Calculated properties

formula & case & functional & remark & result \\
\hline
an isolated pair of neutral Mn and Se atoms & lowest electronic state found, relative to the separate atoms & scalar-relativistic Hartree-Fock & not checked against measurements & pair interaction energy at an interatomic distance of 0.25 Å 8933.5 eV; pair interaction energy at an interatomic distance of 0.3 Å 5839.8 eV; pair interaction energy at an interatomic distance of 0.35 Å 4021.2 eV; pair interaction energy at an interatomic distance of 0.4 Å 2719.6 eV; pair interaction energy at an interatomic distance of 0.45 Å 1895.5 eV; pair interaction energy at an interatomic distance of 0.5 Å 1366.3 eV \\
Ga + I system (two neutral atoms in free space) & lowest electronic state found, relative to the separated-atom limit & scalar-relativistic Hartree-Fock & not checked against measurements & pair interaction energy at an interatomic distance of 1.3 Å 51.49 eV; pair interaction energy at an interatomic distance of 1.4 Å 34.46 eV; pair interaction energy at an interatomic distance of 1.5 Å 22.85 eV; pair interaction energy at an interatomic distance of 1.6 Å 14.80 eV; pair interaction energy at an interatomic distance of 1.8 Å 5.231 eV; pair interaction energy at an interatomic distance of 2 Å 0.598 eV \\